{"formula": "HfZrH4", "sg": "C2/m", "xc": "PBE", "shortest distance between two atoms [Å]": 2.044}
{"formula": "NiTi", "sg": "P21/m", "xc": "PBEsol", "shortest distance between two atoms [Å]": 2.509}
{"formula": "TiAl4", "sg": "C2/m, No. 12", "xc": "PBE", "shortest distance between two atoms [Å]": 2.661}
{"formula": "TaNbCN", "sg": "Cm", "xc": "PBE", "shortest distance between two atoms [Å]": 2.226}
{"formula": "W4Mo", "sg": "C2/m, No. 12", "xc": "PBEsol", "shortest distance between two atoms [Å]": 2.723}
{"formula": "GeCSi6", "sg": "Cm, No. 8", "xc": "r2SCAN", "shortest distance between two atoms [Å]": 1.916}
{"formula": "Na2CoFeF6", "sg": "C2/m, No. 12", "xc": "PBE", "shortest distance between two atoms [Å]": 2.000}
{"formula": "Co6Pd", "sg": "C2/m, No. 12", "xc": "PBEsol", "shortest distance between two atoms [Å]": 2.392}
{"formula": "Ni2GeSi", "sg": "P21, No. 4", "xc": "PBE", "shortest distance between two atoms [Å]": 2.347}
{"formula": "Li4NiPdAs4", "sg": "C2/m, No. 12", "xc": "PBEsol", "shortest distance between two atoms [Å]": 2.374}
{"formula": "AlInGa4As6", "sg": "Cm, No. 8", "xc": "PBEsol", "shortest distance between two atoms [Å]": 2.436}
{"formula": "AuIn2Sn2", "sg": "C2/m, No. 12", "xc": "PBE", "shortest distance between two atoms [Å]": 2.968}
{"formula": "HfZrO4", "sg": "P21/m", "xc": "PBE", "shortest distance between two atoms [Å]": 2.073}
{"formula": "beta-Ga2Se3", "sg": "Cc", "xc": "PBE", "shortest distance between two atoms [Å]": 2.376}
{"formula": "M'-type YTaO4", "xc": "PBE", "shortest distance between two atoms [Å]": 1.886}
{"formula": "Ti2GeSi3", "sg": "C2, No. 5", "xc": "PBE", "shortest distance between two atoms [Å]": 2.556}
{"formula": "AlInGa4P4As2", "sg": "Cm, No. 8", "xc": "PBEsol", "shortest distance between two atoms [Å]": 2.341}
{"formula": "GeSiO4", "sg": "P21, No. 4", "xc": "PBEsol", "shortest distance between two atoms [Å]": 1.619}
{"formula": "TaW3Ag", "sg": "Cm", "xc": "PBEsol", "shortest distance between two atoms [Å]": 2.702}
{"formula": "α-NaVO3", "xc": "PBE", "shortest distance between two atoms [Å]": 1.647}
{"formula": "(110)-oriented cubic CsO4Cl surface", "case": "film thickness 5.7 Å", "xc": "PBE", "shortest distance between two atoms [Å]": 1.456}
{"formula": "CdZnO2", "sg": "Cm, No. 8", "xc": "r2SCAN", "shortest distance between two atoms [Å]": 1.948}
{"formula": "Ni2Cu3", "sg": "C2/m", "xc": "r2SCAN", "shortest distance between two atoms [Å]": 2.478}
{"formula": "PbSnTe2", "sg": "C2/m", "xc": "PBE", "shortest distance between two atoms [Å]": 3.209}